First-principles data

Crystal  Symmetry  Case  Functional  Remark  Result
GaInSeTe  -  nanosheet, -1.2% biaxial strain in its plane  PBEsol  -  hole mass (harmonic mean over directions) 0.190 m_e; energy relative to the unstrained cell 2.190 meV/atom; mean in-plane stress, positive in tension -0.827 N/m
TiZrPb2O6  I4mm  +1.5% uniaxial strain along [001], other dimensions held  PBE  -  calculated band gap 2.30 eV
CrInO3  R3c  -2% biaxial strain in the (11-20) plane  PET-OMat-S (machine-learned potential)  -  volume 11.3 Å³/atom
Sc2Ga2AlN5  I-4m2  -  HSE06  -  calculated band gap 3.47 eV
ordered In2S1.5Se1.5  R32  -1.2% biaxial strain in the (10-10) plane  PET-MAD-S 1.6 (machine-learned potential)  without LO-TO splitting  highest zone-center phonon 299 cm-1
HfGeO4  I41/a  +1.5% uniaxial strain along [110]  PBE  -  energy relative to the unstrained cell 1.931 meV/atom; uniaxial stress, positive in tension 3.894 GPa
K5AuPBi  P6_3mc  -  PET-MAD-S 1.6+D3(BJ) (machine-learned potential)  without LO-TO splitting  highest zone-center phonon 338 cm-1
ScInAl2N4  Pm  +1% biaxial strain in the (100) plane  SCAN  -  calculated smallest direct gap 2.644 eV
PdIrFe2  P4/mmm  -  MACE-MPA-0 (machine-learned potential)  not the ground state  shear modulus (Hill average) 82.65 GPa; Young's modulus (Hill average) 212.8 GPa; elastic constant C11 306.9 GPa; elastic constant C12 51.10 GPa; elastic constant C13 137.1 GPa; elastic constant C33 240.4 GPa
TiGe  P6_3/mmc  -  r2SCAN  -  volume 21.4 Å³/atom
TaNb2C3  P-3m1  on the lattice of TaNb2N3  revPBE  -  density of states within about 0.2 eV of the Fermi level 0.326 states/eV per atom
AlB3N4  Imm2  -  PBE  doubtful: it includes the strain energy of another functional's geometry  formation energy -1.00 eV/atom